HSE06 ΔSCF on r2SCAN+rVV10 geometries gives a surface O atom (bonded to Zn and 2 Ga, and to In of the adsorbate; 0.5 Å below the adsorbate-free surface's top heavy atom) beside the adsorbed product of the step O-In(acac)2* + H2O → O-In(OH)(acac)* + Hacac (earlier: In(acac)3 binds at O-H and loses acac as Hacac) on amorphous InGaZnO₄ with 6.9 OH groups/nm² (surface coverage 0.86 nm⁻²) (remark: its lab check passed, but had no case like this; one small patch, and a learned potential made the glass; the surface is metastable, as it has a lower form; the product may have lower forms) a core-level O 1s binding energy (from the vacuum level of the adsorbate-free surface, calibrated to one measured line) of 535.54 eV and a core-level O 1s binding-energy shift (relative to the substrate's own line) of 1.01 eV. r2SCAN+rVV10 predicts that the band of the antisymmetric N-H stretch of NH2 bonded to Mo (mixed with the antisymmetric N-H stretch of NH2 bonded to Si; one mode per cell) at the reacting site after the step N-MoF5* + NH3 → N-MoF4(NH2)* + HF (earlier: MoF6 binds at N-H and loses F as HF; one surface proton had also moved) on (0001)-oriented β-Si₃N₄ with 6.0 NH₂ and 6.0 NH surface species per nm² (simulation cell of 1.5 nm²) (remark: such values missed their lab check in r2SCAN+rVV10; the product may have lower forms) has a harmonic wavenumber of 3615 cm-1, an anharmonic wavenumber (Morse estimate) of 3458 cm-1 and a harmonic wavenumber with D in place of H of 2669 cm-1. BEEF-vdW on rescaled rev-vdW-DF2 geometries predicts that a single fluorine solute atom on a substitutional site 3.7 Å below the (110) surface of copper (remark: the same calculation in rev-vdW-DF2 missed its lab check on pure metals) has a substitution energy (F taken from gaseous HF minus ½ H2, Cu returned to solid Cu) of 1.70 eV. scalar-relativistic r2SCAN predicts that the Li–Cd pair (neutral atoms, isolated) (lowest-lying electronic state obtained) has a highest occupied orbital energy (1.4 Å apart) of -3.03 eV, a highest occupied orbital energy (1.5 Å apart) of -2.93 eV, a highest occupied orbital energy (1.6 Å apart) of -2.83 eV, a highest occupied orbital energy (1.8 Å apart) of -2.65 eV, a highest occupied orbital energy (2 Å apart) of -2.91 eV and a highest occupied orbital energy (2.2 Å apart) of -2.95 eV. RPBE//rev-vdW-DF2 predicts that *RuH₂ → *RuH + *H over Ru(0001) has an activation barrier from the adsorbed reactant of 0.11 eV. a mean-field microkinetic model on rev-vdW-DF2 (worse than guessing on published processes) gives the thermal Ir ALD process (precursor: Ir(CH2CHCHCH2)(C5H5), reactant: H₂, substrate: Ir(211)) (doses: 10 Pa for 2 s then 100 Pa for 10 s, with 5 s purges) (remark: this model missed its lab check; every site acts as a step edge in the model; the precursor already loosens a ligand as it lands; the model has no sink for the precursor's carbon, so any that stays limits growth; the precursor may go on decomposing, so the real window may end far lower; the film may be impure; by-products leave only because the model's crowding weakens their binding) a lowest temperature of the ALD window (scanned from 50 to 400 °C) of 75 °C. ωB97M-V/SMD//B3LYP-D4 predicts that the aqueous reaction with reactants HF and GaCl₂(AsH₂)(H₂O) and products AsH₃ and GaFCl₂(H₂O) (non-ionized species at 1 mol·L⁻¹ in pure water, solvent not modeled explicitly) (remark: checked against only a few measurements; the continuum hydrates HF too weakly) has a Gibbs energy of reaction at 25 °C of -31.0 kJ/mol and an electronic energy of reaction of -20.0 kJ/mol. DFT (PBEsol) gives the band of the Si-H stretch of SiH bonded to three Si (3 modes per cell) at the reacting site before the step Cl* + H* → HCl(g) (at two bonded surface atoms (Si-Cl and Si-H)) on Si(110) slab with H atoms on the remaining surface sites (simulation cell of 1.3 nm²) (remark: not checked against measurements) an infrared intensity (per cell, field normal to the surface) of 16 km/mol. DFT (r2SCAN) predicts that Ru-doped Σ5 (001) twist grain boundary in bcc Mo (ground-state solute position, one solute per 0.99 nm² of boundary) has a shortest Ru-Mo distance from the solute of 2.47 Å, a Bader charge of the Ru solute of -0.87 e, a Hirshfeld magnetic moment of the Ru solute of 0.00 μB and a Voronoi volume of the Ru solute of 15.5 Å³. RPBE//rev-vdW-DF2 predicts that TiI₄* on Si-terminated TiSi₂(021) (C49 phase, cell with a < c < b) (remark: the same calculation in rev-vdW-DF2 missed its lab check; the surface itself rearranges) has an adsorption energy (negative if bound) of -0.15 eV and a formation energy (against Ti(s), HI(g) and H2(g)) of -4.52 eV. transition-state theory on ωB97M-V//r2SCAN+rVV10 gives the reaction Hf(NMe2)4 → HfC4H12N2* + C2H6N* + C2H6N* (Hf(NMe2)4 = tetrakis(dimethylamido)hafnium) at a full inhibitor layer of butanethiol (bound by BuSH → C4H9S* + H*; 0.7 per nm²) on amorphous SiO₂ after drying, with exposed, strained Si and a free OH coverage of 1.4 per nm² (1.45 nm² supercell, gas pressure 10 Pa) (remark: not checked against measurements; an unconfirmed saddle; one patch of a glass that a learned potential made; the slab has a lower form; with estimated vibrations) a log10 of the rate constant of the reaction from the adsorbed state in s⁻¹ (250 °C) of 4.3. rev-vdW-DF2 on r2SCAN+rVV10 geometries predicts that the reaction Si-N + NH3 → Si-NH2 + H-N of one molecule with one Si-N bond in amorphous SiBCN network in which 8% of the atoms are hydrogen (simulation cell Si₂₈B₂₄N₅₄C₈H₁₀) (minimum from a search over such bonds) (remark: the same calculation in r2SCAN+rVV10 missed its lab check on reaction energies; the glass is a bond-switching model; this glass's gap and easiest reactions may be those of defects) has a reaction energy (from the free gas and the empty glass, negative if favourable) of -1.41 eV. detailed balance with unit sticking on r2SCAN+rVV10//rev-vdW-DF2 gives Ta((CH3)3CN)(N(CH3)2)3 adsorbed on N-terminated ε-TaN(10-11) (remark: the same calculation in rev-vdW-DF2 missed its lab check on binding energies; some starts fell apart, so it may be short-lived) a log10 of the desorption rate constant in s⁻¹ (200 °C) of -25.0, a log10 of the desorption rate constant in s⁻¹ (300 °C) of -16.7 and a log10 of the desorption rate constant in s⁻¹ (400 °C) of -10.9. DFT (r2SCAN) predicts that substitutional N at the O site in an amorphous Al₂O₃ stack between Mo(110) electrodes with 6.2 extra O/nm² (within the amorphous Al₂O₃ layer, d = 5.2 Å from the electrode's outermost plane, interface 1, 3 Al neighbours, 8.9×10¹³ cm^-2) (remark: one site in one model) has a charge state at the electrode's Fermi level of -1 e, a number of Bader electrons that the electrode gains from the defect of -0.46, a Bader charge of the N atom of -2.42 e and a length of the N atom's shortest bond, to Al of 1.85 Å. r2SCAN + T-matrix and Boltzmann transport gives Ti on Ga's site in β-Ga2O3 in C2/m (octahedral Ga site, charge +1, no free-carrier scattering, 1e20 defects/cm³) (remark: this method missed its lab check on dopants that give free carriers; the defect's scattering is probably a little low; the change in the bonds probably reaches beyond the atoms calculated; the longest shear waves are probably too slow) a mean phonon-defect scattering rate from the force-constant change alone (1 THz) of 0.061 ns⁻¹. scalar-relativistic CCSD(T) predicts that the Mg–Bi pair (neutral atoms, isolated) (b = 0 trajectory on the lowest electronic state found, as a function of relative translational energy) (remark: not checked against measurements) has a distance of closest approach (at 300 eV) of 0.819 Å, a distance of closest approach (at 1000 eV) of 0.571 Å and a distance of closest approach (at 3000 eV) of 0.3942 Å. r2SCAN+rVV10 gives an F atom (bonded to S; one of 5 alike) of intact adsorbed SF6 on clean AlN(101̄0) (surface coverage 1.08 nm⁻²) (remark: at best metastable, as a reacted form is lower) a bond length F-S of 1.57 Å and a height above the adsorbate-free surface's top heavy atom of 2.4 Å. harmonic transition-state theory on optB88-vdW//rev-vdW-DF2 predicts that the reaction Al(CH3)3* → Al(CH3)2* + CH3* on Al-terminated θ-CuAl2(001) precovered with 2.2 hfac per nm² (1.83 nm² cell, hfac: hexafluoroacetylacetonate) (remark: the same calculation in rev-vdW-DF2 missed its lab check on clean surfaces' barriers; the layer rearranges into a lower form than its reference; the surface itself rearranges; counts from the reactant's rearranged layer; the search may have missed a lower arrangement of the layer; may be too fast, as any rise to the separated fragments isn't counted) has a log10 of the forward rate constant in s⁻¹ (200 °C) of 4.5, a log10 of the forward rate constant in s⁻¹ (300 °C) of 5.5 and a log10 of the forward rate constant in s⁻¹ (400 °C) of 6.2. r2SCAN on r2SCAN+rVV10 geometries predicts that an F atom (in F5Mo; bonded to Mo; accepting an H bond from O; one of 4 alike) of the adsorbed product of the step O-H* + MoF6 → O-MoF5* + HF on (0001)-oriented α-Al₂O₃ with its surface hydroxylated to 15.3 bridging OH per nm² (surface coverage 0.73 nm⁻²) (remark: the product may have lower forms; less sure, as electrons probably drifted into a level that the hole pulls down) has a Bader charge of F (with the core hole, counting its charge) of 0.03 e and an adsorbate's gain of Bader electrons with the core hole (which overstates the charge transfer) of 0.27. RPBE on rescaled r2SCAN geometries predicts that H at a vacancy trap on the Nb sublattice of NbC in Fm3̄m, #225 (hydrogen absorbed from gaseous H₂ at a site bordered by 1 C, counting the cost of creating the vacancy by moving one Nb to its elemental phase) (remark: not checked against measurements; the defect's cell may have distorted, which slightly raises its energy) has a solution energy (without zero-point energy) of 4.55 eV and a solution energy (with zero-point energy from r2SCAN) of 4.66 eV. CCSD(T)//ωB97X-D3(BJ) gives the gas-phase dissociative ionization e⁻ + AlMe(OMe)2 → Al(OMe)2⁺ + CH3 + 2 e⁻ (remark: not checked against measurements) a thermochemical threshold energy at 0 K of 10.40 eV. DFT (PBEsol) predicts that La_Al–V_Al defect complex in Al₂La in Fd3̄m, #227 (remark: the same calculation in r2SCAN missed its lab check on diffusion in compounds) has an effective formation energy (stoichiometric crystal at 300 °C) of 2.65 eV. harmonic transition-state theory on r2SCAN+rVV10//rev-vdW-DF2 predicts that the reaction CH3CO* → CH3C* + O* on Ru/Si-terminated CsCl-type RuSi(110) (remark: the same calculation in rev-vdW-DF2 missed its lab check on barriers) has a log10 of the forward rate constant in s⁻¹ (200 °C) of 0.8, a log10 of the forward rate constant in s⁻¹ (300 °C) of 2.7, a log10 of the forward rate constant in s⁻¹ (400 °C) of 4.1 and a log10 of the backward rate constant in s⁻¹ (300 °C, per site at unit coverages) of 0.4. DFT (r2SCAN) predicts that Y on Zn's site in wurtzite ZnO in P63mc (charge +1) has an on-site force constant of Y (softest direction) of 15.4 eV/Å², an on-site force constant of Y (intermediate direction) of 20.1 eV/Å² and an on-site force constant of Y (stiffest direction) of 20.1 eV/Å².